Fe2Ti3Ta2O13 (Pm)
functional: PBE
net magnetization: 0.00 μB/atom

Tc2NiCdO6 (Pc, No. 7)
functional: r2SCAN+U
net magnetization: 0.00 μB/atom

potassium dawsonite (KAl(CO3)(OH)2)
functional: r2SCAN+rVV10
net magnetization: 0.00 μB/atom

ZnAgMgGd (F-43m, No. 216)
functional: PBE
net magnetization: 0.00 μB/atom

Ir7CoRe2 (P4/nmm, No. 129)
functional: r2SCAN
net magnetization: 0.00 μB/atom

LiNb4S8 (R3m)
functional: r2SCAN
net magnetization: 0.00 μB/atom

BiLaBa2O6 (Fm-3m, No. 225)
functional: r2SCANh
net magnetization: 0.00 μB/atom

FeOCl·2H2O (Cmc2_1, No. 36)
functional: r2SCAN+rVV10
net magnetization: 0.00 μB/atom

Fe4Cu2K4O9 (C2, No. 5)
functional: r2SCAN
net magnetization: 0.00 μB/atom

CsBF4 (F-43m, No. 216)
functional: PBE
net magnetization: 0.00 μB/atom

PrOs3B2 (P6/mmm)
functional: PBE
remark: 4f moments left out
net magnetization: 0.00 μB/atom

tavorite LiVPO4F
functional: r2SCAN
net magnetization: 0.25 μB/atom

L12 FeNi3 (Pm-3m)
functional: PBE
net magnetization: 1.21 μB/atom
measured: saturation moment per atom = 1.22 μB (single crystal, 300 K, atomically ordered, volume magnetization)

Ti2ScRbO6 (Cmcm, No. 63)
functional: r2SCAN
net magnetization: 0.00 μB/atom

BiRh2Li (Fm-3m, No. 225)
functional: r2SCAN
net magnetization: 0.00 μB/atom

Ho2SbTe (P-6m2, No. 187)
functional: r2SCAN
remark: 4f moments left out
net magnetization: 0.00 μB/atom